Q: What does r²SCAN+rVV10 on rescaled r²SCAN geometries give for a Br interstitial (Br_i) in RuAl [Pm-3m] (1 bar Br2 atmosphere, in the absence of compound formation) (remark: not checked against measurements; the small cell strains the interstitial, raising its energy)?
A: The log10 of the solubility in Br atoms per host atom (100 °C) is -97.9, the log10 of the solubility in Br atoms per host atom (400 °C) is -56.5 and the log10 of the solubility in Br atoms per host atom (800 °C) is -37.3.